According to PBEsol on r2SCAN geometries, Mn_i diffusion in niobium (Im-3m, No. 229) (remark: the same calculation in r2SCAN missed its lab check; a lower path may be missing) has an energy of the highest saddle above the substitutional guest of 2.32 eV.

According to TASK on r2SCAN geometries, Br_S-doped wurtzite CdS (P63mc, 1.39% of S sites, 2.8×10²⁰ cm⁻³) (neutral dopants in a periodic supercell, lattice constants fixed at the undoped r2SCAN+rVV10 values, without SOC) (remark: not checked against measurements) has a shift of the valence band edge on doping (aligned at the host's cores) of -0.016 eV, a spectral weight kept by the valence band edge of 98 %, a share of the valence band edge on Br of 0.1 %, a shift of the conduction band edge on doping (aligned at the host's cores) of -0.045 eV, a spectral weight kept by the conduction band edge of 99 % and a share of the conduction band edge on Br of 0.4 %.

At the PBEsol on r2SCAN geometries level, an extra W atom in amorphous Si4O5N2 (charge +1, mean over cells) (remark: not checked against measurements; a learned potential made the glass; an electronic state is unsure) shows a barrier to migrate 10 Å from its lowest site of 3.17 eV.

At the r2SCAN+rVV10 level, the band of the Si-O stretch of OH bonded to Si (the lower in wavenumber of 2 such; one mode per cell) at the reacting site after the step O-H* + Mo(NtBu)2(NMe2)2 → O-Mo(NtBu)2(NMe2)* + HNMe2 on OH-terminated α-cristobalite SiO2(101) with 4.9 single Si-OH groups per nm² (A_cell = 1.6 nm²) (remark: such values missed their lab check in r2SCAN+rVV10; the product may have lower forms) shows a harmonic wavenumber of 906 cm-1 and a harmonic wavenumber with D in place of H of 910 cm-1.

According to r2SCAN, pentamolybdenum trisilicide (I4/mcm, No. 140) (W5Si3-type phase, stretched in the [001] direction under uniaxial stress conditions) has a true tensile stress (at 1% tensile strain) of 3.42 GPa, a true tensile stress (at 2.5% tensile strain) of 8.04 GPa, a true tensile stress (at 5% tensile strain) of 14.3 GPa and a true tensile stress (at 7.5% tensile strain) of 19.1 GPa.

At the PBEsol level, a single Ru adatom at an A step (with a square microfacet) of Pd(111) (remark: the adatom is metastable, as it's lower once it enters or rearranges the surface) shows an energy at the step's foot relative to the terrace of -1.269 eV.

At the r2SCAN on r2SCAN+rVV10 geometries level, the reaction Al-O + HCl → Al-Cl + H-O of one molecule with one Al-O bond in Al3O3N (amorphous) (for one typical Al–O bond of length 1.76 Å, Al bound to 2 O and 2 N, departing O bound to 3 Al, Al–O–Al angles of 93° and 137° to this bond) (remark: the same calculation in r2SCAN+rVV10 missed its lab check on reaction energies; a learned potential made the glass; other bonds change too; the search is unsure in glasses with a metal; the attacked bond doesn't fully break) shows a reaction energy (from the free gas and the empty glass, negative if favourable) of 2.33 eV.

At the r2SCAN on HSE06 geometries level, the La_Hf-F_O complex in monoclinic hafnium oxide (P21/c, No. 14) (charge -1, spin 1/2, on the O site with 3 Hf at a mean 2.08 Å, about C1 symmetry, nucleus: Hf with 7 O at 2.07 to 2.25 Å, 3.17 Å from the atom with the most spin) (remark: this charge is never the stable one) shows a net spin on the atom (in its Voronoi cell) of 0.168 electrons.

According to r2SCAN on HSE06 geometries, Ga_P in zincblende gallium phosphide (F-43m, No. 216) (charge +1, spin 3/2, about Td symmetry, nucleus: P with 4 Ga at 2.35 to 2.36 Å, 7.72 Å from the atom with the most spin, mean of 12 alike) (remark: the ground state is unsure) has a net spin on the atom (in its Voronoi cell) of 0.017 electrons.

At the RPBE//r2SCAN+rVV10 level, the reaction O-H* + ZnEt2 → O-ZnEt* + C2H6 (first ligand exchange) on AlN (10-10) facet with one Al–OH bond per top Al and one N–H bond per top N (lateral cell size 0.93 nm²) (remark: r2SCAN+rVV10 missed its lab check on barriers) shows an activation barrier (from the adsorbed state) of 0.60 eV, a transition-state energy (relative to the separated reactants) of 1.16 eV, a reverse barrier (from the adsorbed products) of 1.79 eV and an overall barrier (largest rise from any state to a later one, desorption included) of 1.16 eV.

According to r2SCAN with HSE06 band edges, interstitial Zn in Ga7AlAs8 (F-43m) (an ordered alloy) (remark: a further charge may be stable; a lower state may be missing) has a highest stable charge of 2 e and a lowest stable charge of 0.00 e.

According to r2SCAN+rVV10, SiMe3(OMe) adsorbed on bare monoclinic ZrO2(-111) (molecular adsorption, coverage 0.75 nm⁻²) (remark: at best metastable, as a reacted form is lower in r2SCAN+rVV10) has a shortest bond from adsorbate O to surface Zr of 2.38 Å, a largest change in Si-O bond length on adsorption of 0.043 Å, a largest change in C-O bond length on adsorption of 0.035 Å and a largest change in Si-C bond length on adsorption of -0.016 Å.

At the rev-vdW-DF2 on r2SCAN+rVV10 geometries level, one Cl2 molecule in TiSi2O6 (amorphous) (deepest energy well in a single cell, centered 2.89 Å from the closest atom of the undisturbed matrix, with a closest contact of 2.83 Å between Cl and O) (remark: not checked against measurements; a learned potential made the glass; for the intact gas, which may also react with the glass) shows a solution energy (from the free gas, negative if bound) of -0.51 eV.

According to G0W0@ωB97X-D3(BJ)//ωB97X-D3(BJ), gaseous Si(SiCl3)Cl2 (name: dichloro(trichlorosilyl)silicon) (remark: not checked against measurements) has a binding energy of occupied level 7 (counted from the highest, with levels of like energy grouped) of 13.1 eV, a binding energy of occupied level 8 (counted from the highest, with levels of like energy grouped) of 13.3 eV, a binding energy of occupied level 9 (counted from the highest, with levels of like energy grouped) of 13.6 eV, a binding energy of occupied level 10 (counted from the highest, with levels of like energy grouped) of 14.5 eV, a binding energy of occupied level 11 (counted from the highest, with levels of like energy grouped) of 14.6 eV and a binding energy of occupied level 12 (counted from the highest, with levels of like energy grouped) of 15.0 eV.

According to HISS, F_O in amorphous Ga-Zn oxide (Ga:Zn = 1:1) (O site, original bond lengths 1.80 Å (Ga), 1.85 Å (Zn), 1.96 Å (Zn)) (remark: a learned potential made the glass; not checked against measurements; one site in one model; includes a lasting rearrangement of the glass) has a Fermi level, counted upwards from the conduction band minimum, at which the ion takes two electrons and parts into a neutral O vacancy and a distant ion (charge +1) of -0.61 eV.

At the ωB97M-V/C-PCM//B3LYP-D4 level, the Si-Ge oxidation reaction of SiF3-Ge(SiH3)3 (a molecular model of SiGe) with aqueous peroxyacetic acid (explicit solvation by 3 extra waters, 1 molar etchant, oxidation in more than one elementary step) (remark: this method missed its lab check; ωB97M-V's barriers for Ge and SiGe are far above those from measured etch rates) shows a Gibbs energy barrier at 25 °C (largest rise from the reactants or any minimum reached first) of 63.5 kJ/mol and a log10 of the Eyring rate per bond in s⁻¹ (25 °C, 1 mol/L of etchant) of 1.7.

At the PBE0-D3(BJ)/SMD//B3LYP-D4 level, the aqueous cleavage of the Si-Si bond of SiH(SiH3)2-SiH3 (a cluster model of silicon) by F⁻ (3 further explicit waters, etchant at 1 mol/L, associative path) (remark: this method missed its lab check; the change with temperature is unreliable) shows a log10 of the Eyring rate per bond in s⁻¹ (80 °C, 1 mol/L of etchant) of -6.4.

At the PBEsol (partly with r2SCAN force constants) + T-matrix and Boltzmann transport level, Cr_i in zincblende GeSi (F-43m, No. 216) (ordered host, defect charge +1, spin moment 5 μB per defect, carrier scattering of phonons omitted, defect density 1E20/cm³, 300 K, single-mode RTA) (remark: the same calculation in r2SCAN missed its lab check on dopants that give free carriers; leaves out scattering by the defect's spin or reorientation; the real, disordered material conducts heat much less well) shows a phonon frequency (below which 50% of the heat is carried) of 1.4 THz and a phonon mean free path (below which 50% of the heat is carried) of 800 nm.

According to r2SCAN+rVV10, F on Sb's site in free-standing monolayer antimonene (buckled honeycomb) has a most stable charge with Fermi level in mid gap of 0.00 e.

According to DD-PBE0 on r2SCAN geometries, an interstitial Y impurity in hydrogenated silicon carbonitride dielectric (amorphous SiCN:H, [H] = 21 at.%) (averaged over the lowest-energy site in each cell) (remark: not checked against measurements; the glass is a bond-switching model; the guest binds to a flaw of the glass in some cells) has a transition level above valence band (+3/+1) of 1.48 eV and a transition level above valence band (+1/0) of 3.11 eV.

At the r2SCAN+rVV10 level, one Sr atom on free-standing graphene with a divacancy whose 4 rim atoms are replaced by N and O in turn (remark: this method missed its lab check) shows a binding energy (at its deepest site, against the free atom, positive if bound) of 4.04 eV, an energy relative to the free atom (at the transition state for passing through) of -2.10 eV, an energy relative to bulk Sr (at its deepest site) of -2.06 eV, an energy relative to bulk Sr (at the transition state for passing through) of -0.12 eV, an energy relative to an adatom on the pristine sheet (at its deepest site) of -2.79 eV and an energy relative to an adatom on the pristine sheet (at the transition state for passing through) of -0.85 eV.

At the rev-vdW-DF2 level, the band of the bend of OH bonded to two Al (the highest in wavenumber of 4 such; one mode per cell) at the reacting site after the step O-H* + MoCl5 → O-MoCl4* + HCl on hydroxylated α-Al2O3(0001) slab bearing 15.3 bridging OH per square nanometer of surface (A_cell = 1.4 nm²) (remark: such values missed their lab check in r2SCAN+rVV10; the product may have lower forms) shows a harmonic wavenumber of 955 cm-1.

According to r2SCAN+rVV10//rev-vdW-DF2, SiH3CH3* ⟶ SiH2CH3* + H* on a 3.4 nm⁻² EtCp-precovered, Si-terminated CoSi2(111) surface (lateral cell area: 1.49 nm²) (remark: the same calculation in rev-vdW-DF2 missed its lab check on clean surfaces' barriers; the layer has a lower arrangement that the search missed; the barrier may be too high, as the path starts above the reactants' lowest state) has an activation barrier from the adsorbed reactant of 1.43 eV and an energy of the transition state relative to the gas-phase reactant of 1.11 eV.

According to LAK with a full core hole on r2SCAN geometries, an O atom (of a hydroxyl; neighbours Ga at 2.04 Å (which has 5 O), Zn at 2.16 Å (5 O), In at 2.18 Å (6 O); H at 1.001 Å; 1.0 Å from the defect) at interstitial H (charge +1; as a hydroxyl; nearest metals Zn at 2.3 Å, Ga at 2.4 Å, Zn at 2.4 Å, In at 2.6 Å and Zn at 2.7 Å) in InGaZnO4 quenched into the amorphous state at 3 K ps⁻¹ (remark: such values missed their lab check; a learned potential made the glass) has a shift of the onset of the O K-edge absorption (relative to the same atom without the defect) of 1.77 eV and a shift of the centroid of the O K-edge absorption (relative to the same atom without the defect) of 1.16 eV.